Calculated properties

* AuGeSb2Se5 (P2/m): r2SCAN+rVV10 magnetization M 0.0 μB per atom
* BNbOs (P-62m): r²SCAN magnetization M 0.0 μB per atom
* AlGaInLu (Pmmm): r²SCAN magnetization M 0.0 μB per atom
* ordered HgTaSe0.5S1.5 (Pc): r2SCAN+rVV10 (remark: the magnetic order is undecided) magnetization M 0.0 μB per atom
* BiLiO2 (P21/m): r2SCAN+D4 magnetization M 0.0 μB per atom
* C2CuN3 (Cmcm): r2SCAN+rVV10 magnetization M 0.0 μB per atom
* AlNaRb2Sb2 (Ibam): r2SCAN+rVV10 magnetization M 0.0 μB per atom
* PrHg2 (P6/mmm): r²SCAN (remark: 4f moments left out) magnetization M 0.1 μB per atom
* AsAuGe (Cc): optB86b-vdW magnetization M 0.0 μB per atom
* Ir3Tc (P63/mmc): r²SCAN magnetization M 0.0 μB per atom
* AlLaSi2 (P-3m1): PBEsol magnetization M 0.0 μB per atom
* Ga5Mg3 (P4/mmm): r²SCAN magnetization M 0.0 μB per atom
* Bi3O6Sc (R-3): r²SCAN magnetization M 0.0 μB per atom
* Cs2F6GaLi (Fm-3m): r²SCAN magnetization M 0.0 μB per atom
* CdO3Se (Pnma): r²SCAN magnetization M 0.0 μB per atom
* Li2TiTeO6 (R3): r²SCAN magnetization M 0.0 μB per atom
* Br3InK2 (Immm): vdW-DF-cx magnetization M 0.0 μB per atom
* Br3CaO4Sb3 (I4mm): r2SCAN+rVV10 magnetization M 0.0 μB per atom
* AlCu6Sn (Pmm2): r²SCAN magnetization M 0.0 μB per atom
* F2La3Si3 (Cmcm): r2SCAN+rVV10 (remark: the magnetic order is undecided) magnetization M 0.1 μB per atom
* cubic perovskite BiKO3 (Pm-3m): r²SCAN magnetization M 0.0 μB per atom
* BiLaNi (F-43m): r²SCAN magnetization M 0.0 μB per atom
* TaNbTe2I2 (Cm): r2SCAN+rVV10 magnetization M 0.0 μB per atom
* MoO6PbSr2 (Cmc21): r²SCAN magnetization M 0.0 μB per atom